r2SCAN with semicore states predicts that a Zn atom (bonded to 5 O at 1.92 to 2.35 Å) in amorphous 5:1:3 indium-gallium-zinc oxide (defect-free, quenched sample 5) (remark: such values missed their lab check; a learned potential made the glass) has a ⁶⁷Zn quadrupole coupling constant (C_Q) of -18.4 MHz.

LAK on r2SCAN geometries predicts that a Zn atom (bonded to 5 O at 1.89 to 2.25 Å) in a-InZnO (In:Zn = 1:2) (defect-free, quenched sample 4) (remark: such values missed their lab check; a learned potential made the glass) has a ⁶⁷Zn quadrupole coupling constant (C_Q) of -32.4 MHz.

DFT-r2SCAN predicts that a Zn atom (bonded to 5 O; 3.22 Å from the defect) at an O vacancy holding one H (charge +1; as H on metal; the missing O was bonded to 2 Ga and 1 Zn; nearest metals Ga at 1.8 Å, Zn at 2.2 Å, Ga at 2.9 Å, Zn at 3.1 Å and Zn at 3.2 Å) in amorphous 1:1:2 indium-gallium-zinc oxide (remark: such values missed their lab check; a learned potential made the glass; includes a lasting rearrangement of the glass) has a ⁶⁷Zn quadrupole coupling constant (C_Q) of -27.7 MHz and an electric field gradient asymmetry parameter of 0.89.

LAK on r2SCAN geometries predicts that a Zn atom (bonded to 4 O and 1 H; to 4 O without the defect; 2.22 Å from the defect) at interstitial H (charge -1; as H on metal; nearest metals Zn at 1.7 Å, Zn at 1.8 Å, Zn at 2.2 Å, Zn at 2.7 Å and Zn at 2.7 Å) in amorphous In-Zn oxide (In:Zn = 1:5) (remark: such values missed their lab check; a learned potential made the glass; usually not the lowest form at this charge; the sign means little, as η is near 1) has a ⁶⁷Zn quadrupole coupling constant (C_Q) of 14.8 MHz.